rock-salt zirconium nitride by DFT-PBE → density of states within about 0.4 eV of the Fermi energy 0.331 states/eV per atom
rock-salt zirconium carbide (space group Fm-3m) by DFT-r2SCAN → density of states within about 0.4 eV of the Fermi energy 0.142 states/eV per atom, isotropically averaged Drude plasma energy 3.220 eV, ⟨ρλ⟩ (orientational average) 32.35 10⁻¹⁶ Ω m²